First-principles data

According to PBEsol, S_Te (site 3 of 3) in a sheet of Sb4Se3Te3 (1 in every 6 substituted) (remark: doubtful) has an E_vac − E_CBM of 4.69 eV.
According to PBEsol, Mg3S2Se in I-4m2 has a lattice parameter along the a axis of 4.067 angstrom and a cell parameter along the c axis of 17.18 angstrom.
At the PBE level, an atomically thin sheet of monoclinic PtSnS2Se2 in #6 (3-layer) (remark: doubtful) shows an ionisation energy of 4.96 eV.
At the PET-MAD-S 1.6 (machine-learned potential) level, cubic CSn7 in #215 shows a volume of 29.5 Å3/atom.
At the rigid-ion Morse (force field) level, the (001) surface of rock-salt ZnO in Fm-3m (10.8 Å film) shows a surface energy of 1.01 J/m2.
At the PET-OMAD-S (machine-learned potential) level, trigonal Sn8Ge4Pb3Si in #156 shows a G_VRH of 17.97 GPa, a modulus of elasticity (Hill average) of 47.28 GPa, an elastic constant C11 of 67.31 GPa, an elastic constant C12 of 32.93 GPa, an elastic constant C13 of 26.17 GPa and an elastic constant C33 of 80.44 GPa.
At the LAK level, YLuZn17 in R3m shows a DOS within ~0.4 eV of E_F of 0.214 states/eV per atom.
According to PBEsol, a neutral Ta vacancy (next to 9 Ge and 1 Si) in Ta3Ge5Si in C2 (27-atom cell) has a DOS within ~0.4 eV of E_F of 0.338 states/eV per atom.
According to vdW-DF-cx, the (100) surface of InAl4Sb5 in Imm2 (4.5 Å film) has a calculated lowest direct band-gap energy E_dir of 1.460 eV.
At the SevenNet-l3i5 (machine-learned potential) level, neutral V_Al in tetragonal AlGa3P4 in #115 (32-atom host supercell, chemical potentials taken from the elemental phases) shows a formation energy of 3.65 eV.
According to LDA, Cs substituting for Ba in BaSrF2I2 in R-3m (1 in 4) (remark: doubtful: the moment doesn't fit the electron count, so bands are partly filled on this k-mesh) has a total magnetic moment per cell of 0.537 μB and a highest spin moment of any atom of 0.078 μB.
According to PBEsol, a sheet of In4TeS3 has a mean nearest-neighbour distance of 2.565 angstrom, a geometric thickness (center to center of the outermost atoms) of 3.515 angstrom, a lattice parameter along the a axis of 5.848 angstrom, a unit-cell parameter b of 7.940 angstrom, a mean S–neighbor distance (3 nearest neighbors) of 2.544 angstrom and a mean Te–neighbor distance (3 nearest neighbors) of 2.847 angstrom.